DFT results

compound, system, method, remark, result
HfF4(100), "ligand transfer F* + Ti(NMe2)4 → NMe2* + TiF(NMe2)3, which hands NMe2 to a top Hf atom (originally bonded to 6 F), 1.52 nm² cell", HSE06-D3(BJ)//r²SCAN+rVV10, r2SCAN+rVV10 missed its lab check on barriers; a higher saddle may lie on the way; a lower path may exist; a more strongly bound state lies off this path, "effective activation energy E_a,eff (largest uphill climb from any state to a later one, desorption included) 1.34 eV"
H in-diffusion at Si/Ti-terminated TiSi(210), "axes b < c < a, 1.0 H atoms/nm², from its most stable site on the surface to that up to 2.15 Å deep", BEEF-vdW on rescaled rev-vdW-DF2 geometries, not checked against measurements, zero-point-exclusive overall barrier height 0.53 eV